First-principles data

Ru2BiO6 in P-31m / MACE-MPA-0 (machine-learned potential) / ΔHf: -1.16 eV per atom
rhodium nickel silicide (RhNiSi₂) in P4mm, tetragonal / SG4 / electronic density of states near the Fermi level (within about 0.4 eV): 0.394 states/eV per atom
MoSi2-type PdTi₂ (101) in I4/mmm, tetragonal, 14.7 Å film / mBEEF / electron work function: 3.25 eV
La2Pt6Zn in P-3m1, (0001) surface, 12.1 Å film / r2SCAN (remark: doubtful) / electron work function: 4.79 eV
rutile O₂Ti in P4₂/mnm, tetragonal, Ca_{Ti} defect, 1 in 16 / r2SCAN / lattice parameter along the a axis: 4.630 angstrom / unit cell dimension c: 2.990 angstrom / average of the 6 shortest interatomic distances from the doping site: 2.218 angstrom / relative change in mean atomic volume: 2.699 %
MgZrAu6 in C2/m, Ta substituting for Zr, 1 in 4 / LDA / electronic density of states near the Fermi level (within about 0.4 eV): 0.361 states/eV per atom
Mn5Ge, (100) film, about 7 Å thick / PBEsol (remark: doubtful) / lattice parameter along the a axis: 3.692 angstrom / lattice parameter b: 9.720 angstrom / mean nearest-neighbour distance: 2.358 angstrom / z_max − z_min of the atomic positions: 6.026 angstrom
intermetallic Pd₃CuGa₂ in P4/mmm, tetragonal, Au_{Cu} defect, 1 in 4 / PBEsol / ΔE_sub: 0.21 eV
Na2ZnPH in P21/m, (010) surface, 9.9 Å film / HSE12 (remark: doubtful: it includes the strain energy of another functional's geometry) / γ_surf: 0.54 J/m^2
intermetallic Y₃TaPt₁₂ in P4/mmm, tetragonal, V_{Y}⁰ defect (site 1 of 2), 32-atom cell, from the pure elements / vdW-DF3-opt2 (remark: doubtful: it includes the strain energy of another functional's geometry) / defect formation energy: 5.91 eV
intermetallic La₉Ga₄ (101) in I4/m, tetragonal, 9.3 Å film / BEEF-vdW / electronic density of states near the Fermi level (within about 0.2 eV): 1.281 states/eV per atom
LiY3 in P63/mmc / r²SCAN-L (remark: doubtful: it includes the strain energy of another functional's geometry) / ΔHf: 0.20 eV per atom
copper cobalt tin sulfide (Cu₄CoSn₂S₇) in C2, monoclinic / r2SCAN (remark: not the ground state) / mean Sn–neighbor distance (4 nearest neighbors): 2.452 angstrom
intermetallic TaRu₂ in I4₁/amd, tetragonal / BEEF-vdW (remark: doubtful: it includes the strain energy of another functional's geometry) / ΔHf: -0.24 eV per atom
hafnium zirconium vanadium nitride (Hf₃Zr₂V₃N₈) in R3m, rhombohedral, C_{N} defect (site 3 of 8), 12.5% C / PBEsol (remark: doubtful: the cell's symmetry or starting geometry may have kept it from a lower structure) / electronic density of states near the Fermi level (within about 0.4 eV): 0.549 states/eV per atom
CCrHfN in P3m1, trigonal, V_{Hf}⁰ defect (next to 3 C and 3 N), 48-atom cell / PBEsol / electronic density of states near the Fermi level (within about 0.4 eV): 0.528 states/eV per atom / spin polarization around the Fermi energy: 54.04 % / net μ_spin per cell: 24.56 μB / maximum spin magnetic moment on a single atom: 2.074 μB
chalcopyrite P₂SnZn in I4̄2d, tetragonal / HSE06+SOC / theoretical largest gap near EF: 1.763 eV / theoretical HOMO-LUMO gap: 1.763 eV; vs experimental value: band gap 1.66 eV
Bi₂Se₂Te (010) in Immm, orthorhombic, 8.7 Å film / PET-OMat-S+D3(BJ) (machine-learned potential) / γ_surf: 0.36 J/m^2
MnNiAl2 in P4/mmm / PBEsol / electronic density of states near the Fermi level (within about 0.4 eV): 0.492 states/eV per atom / spin polarization around the Fermi energy: -24.40 % / maximum spin magnetic moment on a single atom: 2.093 μB / magnetocrystalline anisotropy K per atom (K > 0 for an easy axis): 0.103 meV atom⁻¹ / MCA energy density (+ easy axis, − easy plane): 1.356 MJ/m³ / μ_orb of the most magnetic element: 0.025 μB
Cs2PbGe2Te4 in C2/m / HSE06 / calculated density: 5.486 g/cm^3 / mean nearest-neighbour distance: 3.032 angstrom / lattice parameter along the a axis: 18.55 angstrom / lattice parameter b: 4.308 angstrom / unit cell dimension c: 9.576 angstrom / lattice angle β of the conventional cell: 116.8 degrees
strontium nickel fluoride (SrNiF₄), (010)-oriented slab, about 7 Å thick (on the ordered crystal's own axes), with Cl for the outermost F / HSE06 / theoretical electronic band gap: 4.84 eV
intermetallic Mg₃TaPd₄ in P4/mmm, tetragonal, vanadium-for-Ta substitution, 1 in 4 / r2SCAN / ΔE_sub: 0.10 eV
calcium lead telluride (CaPb₂Te₃) in P3̄m1, trigonal / PBEsol / average volume per atom: 32.9 Å3/atom
NSbZn in Cm, monoclinic, Al_{Zn} defect (site 2 of 2), 1 in 10 / r²SCAN+D3(BJ) (remark: doubtful: the cell isn't fully relaxed) / electronic density of states near the Fermi level (within about 0.4 eV): 0.151 states/eV per atom